Simulation summary

compound, space group, case, theory, remark, isotropic component of the ¹⁷⁷Hf hyperfine tensor [MHz], dipolar ¹⁷⁷Hf hyperfine coupling constant T (A∥ = a_iso + 2T) [MHz]
HfO2, Pca21, "Sc on Hf's site, charge +1, spin 1, about C1 symmetry, nucleus: Hf with 7 O at 2.09 to 2.22 Å, 2.14 Å from the atom with the most spin", DD-PBE0 on HSE06 geometries, "a lower, rearranged state exists; the electron may be partly the host's own; the isotropic part lacks core polarization", -10.1, -0.39